Computed values

MoZr$_{7}$ in I4/mmm
functional: OFR2
average DOS within approximately ±0.2 eV of the Fermi level: 1.583 states/eV per atom

Ni$_{2}$Pt$_{3}$Ir$_{5}$ in Cm, Cm atomic arrangement with 48% mixed pairs
functional: DFT-PBEsol
average DOS within approximately ±0.2 eV of the Fermi level: 1.299 states/eV per atom
configurational energy relative to the ordered Cm structure containing 52% unlike pairs: -16.86 meV/atom

Cr$_{3}$Ta$_{3}$Ge$_{2}$ in R32
functional: DFT (r2SCAN)
average DOS within approximately ±0.2 eV of the Fermi level: 0.476 states/eV per atom

La2OsFeSi4 in Amm2
functional: N12
average DOS within approximately ±0.2 eV of the Fermi level: 0.638 states/eV per atom

TaMoS$_{2}$Se$_{2}$ in P$\bar{6}$m2, constrained to the MoVS$_{2}$Se$_{2}$ lattice
functional: optB88-vdW
average DOS within approximately ±0.2 eV of the Fermi level: 0.466 states/eV per atom

VNb$_{3}$ in Cmcm, -2% uniaxial deformation along [001]
functional: BEEF-vdW
average DOS within approximately ±0.2 eV of the Fermi level: 1.585 states/eV per atom
E$_{strained}$ − E$_{unstrained}$: 3.713 meV/atom
uniaxial stress (tension positive): -3.010 GPa

Sc3Au2Ga4 in C2/m
functional: r²SCAN-L
average DOS within approximately ±0.2 eV of the Fermi level: 0.524 states/eV per atom

YSe$_{2}$ in P4/nmm
functional: DFT (LDA)
average DOS within approximately ±0.2 eV of the Fermi level: 0.159 states/eV per atom

Au$_{2}$Cu$_{2}$AgCo$_{3}$ in R3m
functional: hybrid DFT (HSE06)
average DOS within approximately ±0.2 eV of the Fermi level: 0.289 states/eV per atom
spin polarization ratio near the Fermi energy: -18.39 %
maximum spin magnetic moment on a single atom: 2.099 μ_B

CoRh$_{2}$Ta in Ama2
functional: hybrid DFT (HSE06)
average DOS within approximately ±0.2 eV of the Fermi level: 0.487 states/eV per atom

Rh$_{2}$BaP$_{2}$ in I4/mmm
functional: DFT-PBEsol
average DOS within approximately ±0.2 eV of the Fermi level: 0.631 states/eV per atom

In$_{2}$AgAu$_{2}$Pt in R3m, at a pressure of 6 GPa
functional: r²SCAN+SOC
average DOS within approximately ±0.2 eV of the Fermi level: 0.360 states/eV per atom

Sn$_{4}$AgPt$_{2}$ in R$\bar{3}$m
functional: OFR2
average DOS within approximately ±0.2 eV of the Fermi level: 0.335 states/eV per atom

Ti5Co4Al in P4/mmm
functional: AM05
remark: doubtful
average DOS within approximately ±0.2 eV of the Fermi level: 1.093 states/eV per atom
spin polarization ratio near the Fermi energy: 8.84 %

CoPt$_{2}$AuGe$_{2}$ in P$\bar{6}$m2
functional: DFT (LDA)
average DOS within approximately ±0.2 eV of the Fermi level: 0.622 states/eV per atom

Hf3V2C3N2 in I4/mmm
functional: N12
average DOS within approximately ±0.2 eV of the Fermi level: 0.484 states/eV per atom

Au$_{7}$V in I4/mmm, constrained to the VPd$_{7}$ lattice
functional: WC
average DOS within approximately ±0.2 eV of the Fermi level: 0.541 states/eV per atom
spin polarization ratio near the Fermi energy: 48.75 %
maximum spin magnetic moment on a single atom: 2.086 μ_B

IrSi in Pmmn
functional: vdW-DF-cx
average DOS within approximately ±0.2 eV of the Fermi level: 0.441 states/eV per atom
average band velocity magnitude at E$_{F}$: 5.283 10⁵ m/s

AgNb$_{3}$ in P4/nmm
functional: DFT (LDA)
average DOS within approximately ±0.2 eV of the Fermi level: 0.841 states/eV per atom

AlCo$_{2}$Si$_{2}$ in P$\bar{3}$m1
functional: r²SCAN+rVV10
average DOS within approximately ±0.2 eV of the Fermi level: 0.282 states/eV per atom

LaB$_{4}$C$_{4}$ in P$\bar{6}$m2, (0001) in-plane biaxial strain of +1.2%
functional: hybrid DFT (HSE06)
average DOS within approximately ±0.2 eV of the Fermi level: 0.290 states/eV per atom

Fe$_{4}$ReTi in F$\bar{4}$3m
functional: DFT (r2SCAN)
average DOS within approximately ±0.2 eV of the Fermi level: 0.600 states/eV per atom
spin polarization ratio near the Fermi energy: 3.23 %
maximum spin magnetic moment on a single atom: 2.599 μ_B

ScSrBa$_{2}$O$_{6}$ in Fm$\bar{3}$m
functional: DFT (r2SCAN)
average DOS within approximately ±0.2 eV of the Fermi level: 1.620 states/eV per atom

Sn$_{4}$NiCuZrHf in Pmm2, constrained to the HfZrCuAgSn$_{4}$ lattice
functional: DFT (LDA)
average DOS within approximately ±0.2 eV of the Fermi level: 0.640 states/eV per atom

Ir$_{2}$PtCoSi$_{5}$ in P3m1
functional: hybrid DFT (HSE06)
average DOS within approximately ±0.2 eV of the Fermi level: 0.304 states/eV per atom

Ir$_{2}$FeCr in Pmmm, (001) in-plane biaxial strain of +2%
functional: DFT (r2SCAN)
average DOS within approximately ±0.2 eV of the Fermi level: 0.865 states/eV per atom
average band velocity magnitude at E$_{F}$: 3.596 10⁵ m/s
spin polarization ratio near the Fermi energy: 0.76 %
maximum spin magnetic moment on a single atom: 3.299 μ_B

NiRu$_{2}$Nb in P4/mmm
functional: BEEF-vdW
average DOS within approximately ±0.2 eV of the Fermi level: 0.873 states/eV per atom
average band velocity magnitude at E$_{F}$: 4.143 10⁵ m/s

Zn$_{4}$Au$_{4}$Ge in I4/mmm
functional: r²SCAN+SOC
average DOS within approximately ±0.2 eV of the Fermi level: 0.278 states/eV per atom

Hf$_{5}$C$_{4}$O in Immm
functional: DFT (LDA)
average DOS within approximately ±0.2 eV of the Fermi level: 0.185 states/eV per atom

Bi$_{4}$Au$_{4}$Ca in I4/m
functional: HSEsol
average DOS within approximately ±0.2 eV of the Fermi level: 0.283 states/eV per atom

CuPdHf in I4mm
functional: DFT (LDA)
average DOS within approximately ±0.2 eV of the Fermi level: 0.412 states/eV per atom
average band velocity magnitude at E$_{F}$: 4.860 10⁵ m/s

Ti4AlC2O in P-6m2
functional: DFT (r2SCAN)
average DOS within approximately ±0.2 eV of the Fermi level: 0.360 states/eV per atom
arithmetic mean of the Voigt and Reuss shear moduli: 140.3 GPa
modulus of elasticity (Hill average): 334.9 GPa
c$_{11}$: 390.3 GPa
c$_{12}$: 82.72 GPa
c$_{13}$: 82.99 GPa